Computed values

Within optB88-vdW, PdIn5 (P4/mmm, no. 123) is found to have a D(E) averaged from about 0.2 eV below to about 0.2 eV above EF of 0.380 states/eV per atom. LiLu2NbO6 (P21/c) (-0.8% biaxial strain in the (010) plane) was studied in HISS+SOC, where its average electron effective mass equals 1.25 m_e. Mo3Se2S2Te2 (Cm, no. 8) (P = 3 GPa) was studied in HSE06, where its calculated electronic band gap equals 0.95 eV. Within rVV10, Hf3Mo2Se9Te (P3m1) (at 2 GPa) is found to have an atomic volume of 23.2 Å³ per atom. ZrSe2O6 (P-3m1, no. 164) (biaxially strained by -1.5% in the (0001) plane) was studied in HSE06+D3 (remark: doubtful: it relaxed to a cell whose proportions differ from the given one's by over 8%), where its calculated electronic band gap equals 5.62 eV. Within rev-vdW-DF2, YSbS (P4/nmm) is found to have a formation enthalpy of -1.52 eV/atom. Ca2GeSe4 (Cmmm) was studied in mBJ, where its reflectance R at λ = 589 nm equals 20.61 %, its n at 589 nm equals 2.577, its optical constant k at λ = 589 nm equals 0.434, its n at 193 nm equals 2.115 and its optical constant k at λ = 193 nm equals 2.252. Within r2SCAN, Sn2BiAsSe5 (Cmc2_1, no. 36) is found to have an atomic volume of 29.8 Å³ per atom. ordered Sr0.8Ca0.2S (I4/mmm, no. 139) was studied in MS2, where its harmonic average of the effective mass of holes over crystal directions equals 0.577 m_e. AlSr2NbO6 (P4/mmm, no. 123) was studied in MACE-MPA-0 (machine-learned potential) (remark: without LO-TO splitting), where its highest phonon wavenumber at q = 0 (without LO–TO splitting) equals 695 cm^-1. CuBeSe2 (I-42d) (-0.5% uniaxial strain along [110]) was studied in PET-OMat-S (machine-learned potential), where its strain-induced change in total energy equals 0.075 meV per atom and its uniaxial stress (tension positive) equals -0.253 GPa. Within r2SCAN, Nb4Pd4Si3Ge (Pm) (-2.4% uniaxial strain along [010]) is found to have a D(E) averaged from about 0.4 eV below to about 0.4 eV above EF of 0.523 states/eV per atom, a strain-induced change in total energy of 3.679 meV per atom and a uniaxial stress (tension positive) of -3.193 GPa. Within PET-OMat-S (machine-learned potential), AuAgGe4P4 (P2/c, no. 13) is found to have a frequency of the lowest Γ-point optical mode (negative values denote imaginary frequencies) of 23.42 cm^-1. Mg3HgTeSe3 (Imm2, no. 44) was studied in PBEsol+D3(BJ) (remark: doubtful: it includes the strain energy of another functional's geometry), where its formation enthalpy equals -0.83 eV/atom. Within r2SCAN, IrNi8 (I4/mmm, no. 139) is found to have a compression modulus of 229 GPa. Within SG4, Na2BaSiSe4 (I-42m, no. 121) is found to have an atomic volume of 27.4 Å³ per atom.